At the PBEsol level, substitutional Zn at the Σ5(310)[001] symmetric tilt grain boundary in fcc Cu (Zn boundary coverage Γ = 1/(0.20 nm²), extension normal to the boundary at 0 K with the in-plane lattice clamped, bicrystal with 40 sites, least width 3.6 Å and 12 Å between adjacent boundaries) (remark: not checked against measurements; usually a few % past an instability) shows an ideal tensile strength (maximum normal stress) of 18.6 GPa.